First-principles data

| formula | space group | method | result |
|---|---|---|---|
| Lu4O4Se3 | No. 38 | HSE06 hybrid DFT | calculated Eg^dir 1.80 eV; bandgap calculated with spin–orbit coupling (SOC) 1.78 eV |
| KSnAsTe3 | No. 11 | r²SCAN+rVV10 | main component Vzz of the EFG tensor at As -4.90 ×10²¹ V/m²; EFG asymmetry parameter η at the As site 0.10; magnitude of the As quadrupole coupling constant 36.8 MHz; highest ν_NQR(As) 18.4 MHz |